First-principles data

| Formula | Space group | Case | Method | Remark | Result |
|---|---|---|---|---|---|
| BeCdP₄Si₂ | I4̄ | - | r²SCAN+rVV10 | - | modulus of rigidity 56 GPa; E 139 GPa |
| GeHgTe | Imm2 | - | HSE06 hybrid DFT | - | calculated energy band gap 0.00 eV |
| PSY | Pnma | - | r²SCAN+rVV10 | - | ρ 4.25 g/cc; energy above the convex hull of competing phases -61 meV per atom; cohesion energy 5.50 eV atom⁻¹ |
| CaO₉P₂V₂ | Pnma | - | r²SCAN+U | the magnetic order is undecided | largest atom-resolved magnetic moment 1.60 μ_B; net magnetization 0.28 T; energy of the lowest non-ferromagnetic order relative to the ferromagnetic state 1 meV per magnetic atom |
| La₅Pt₆ | Cmmm | - | r2SCAN meta-GGA | - | ρ 11.37 g/cc; energy above the convex hull of competing phases 14 meV per atom; cohesion energy 6.12 eV atom⁻¹; total DOS at the Fermi energy 0.66 per eV per atom |
| AlSiP | R3m | plane: (0 1 2), donors: 5, acceptors: 5, bias: 0.3 | Kwant, on bands from HSE06 with spin-orbit coupling | or less, for an indirect gap, without phonons | tunnel current density J_tun at a reverse voltage of 0.3 V -6 log₁₀ of A/cm²; peak forward tunneling current density -6 log₁₀ of A/cm² |
| V3O4F2 | Pmn21 | - | r²SCAN+U | - | volume 10.5 Å³/atom |
| (010)-oriented dirubidium pentasulfide surface | P2₁2₁2₁ | - | r²SCAN+rVV10 | - | specific surface energy 0.29 J m⁻² |
| SrPbGeO4 | P212121 | - | r2SCAN meta-GGA | - | calculated Kane energy at the minimum direct band gap 1.26 eV |
| AgSbTe | Pnma | - | HSE06 hybrid DFT | - | calculated smallest valence-to-conduction band separation at the same k-point 0.17 eV; calculated band gap with SOC 0.00 eV; ρ 5.89 g/cc; energy above the convex hull of competing phases 5 meV per atom |
| Dy₂O₄Sr | Pnma | - | r²SCAN0, of the electrons alone, at long wavelengths | - | double refraction 0.044; n 1.893 |
| β-HfMo2O8 | C2/c | - | r²SCANh | - | volume 12.8 Å³/atom |
| PtTiO3 | P-1 | - | r²SCAN+U | - | modulus of rigidity 56 GPa; E 150 GPa |
| Al₂MgS₂Te₂ | R3̄m | - | r2SCAN meta-GGA | - | electronic contribution to the dielectric constant from r2SCAN 5.66 |
| Au₂Ga₃Pd | Pmc2₁ | - | r2SCAN meta-GGA | - | calculated energy band gap 0.00 eV |
| Cu₂Sb₂Y | P4/nmm | - | r²SCAN+rVV10 | - | volume 20.7 Å³/atom |